First-principles data

When strontium incorporated on the aluminum sublattice in 2H-aluminum nitride (net magnetization 3 μB (q = +2), 2 μB (q = +1), metastable geometry for q = +1) is calculated with DD-r2SCAN (remark: the spin is unsure; such values missed their lab check), the relaxation energy (charge +2, from the geometry of charge +1) is 0.84 eV, the Huang Rhys factor (charge +2, from the geometry of charge +1) is 18, the effective phonon energy (charge +2, along the +2/+1 configuration coordinate) is 38 meV, the relaxation energy (charge +1, from the geometry of charge +2) is 0.83 eV, the Huang Rhys factor (charge +1, from the geometry of charge +2) is 17 and the effective phonon energy (charge +1, along the +2/+1 configuration coordinate) is 40 meV.

We ran HSE06 on a complex of iron incorporated on the gallium sublattice and fluorine in an interstitial position in α-gallium nitride (total spin moment of 4 μB in the 0 charge state and 5 μB in the -1 charge state) (remark: the same atoms are lower as another defect; such values missed their lab check) and found that its relaxation energy (charge 0, from the geometry of charge -1) is 0.58 eV, its Huang Rhys factor (charge 0, from the geometry of charge -1) is 10, its effective phonon energy (charge 0, along the 0/-1 configuration coordinate) is 52 meV, its relaxation energy (charge -1, from the geometry of charge 0) is 0.69 eV, its Huang Rhys factor (charge -1, from the geometry of charge 0) is 12 and its effective phonon energy (charge -1, along the 0/-1 configuration coordinate) is 52 meV.

We ran HISS on a complex of titanium incorporated on the hafnium sublattice and lithium in an interstitial position in monoclinic hafnium oxide (total spin moment of 0 μB in the +1 charge state and 1 μB in the 0 charge state) (remark: such values missed their lab check) and found that its relaxation energy (charge +1, from the geometry of charge 0) is 1.12 eV, its Huang Rhys factor (charge +1, from the geometry of charge 0) is 26, its effective phonon energy (charge +1, along the +1/0 configuration coordinate) is 37 meV, its relaxation energy (charge 0, from the geometry of charge +1) is 1.25 eV, its Huang Rhys factor (charge 0, from the geometry of charge +1) is 31 and its effective phonon energy (charge 0, along the +1/0 configuration coordinate) is 36 meV.

When P on S's site in zinc-blende ZnS (space group F-43m) (net spin 1 μB at charge 0 and 0 μB at charge -1) is calculated with r²SCAN (remark: from an extrapolated curve; such values missed their lab check), the relaxation energy (charge 0, from the geometry of charge -1) is 0.24 eV and the Huang Rhys factor (charge 0, from the geometry of charge -1) is 11.